DFT results

crystal & method & remark & pKa at 25 °C \\
\hline
the aqueous equilibrium [V(H2O)6]²⁺ ⇌ [V(OH)(H2O)5]⁺ + H⁺ & r2SCAN-D4/SMD//B3LYP-D4 with no outer waters and a literature proton hydration energy & the same calculation in ωB97M-V/SMD missed its lab check; the method's mean absolute error on like measurements is 4.0 log units & 11.1 \\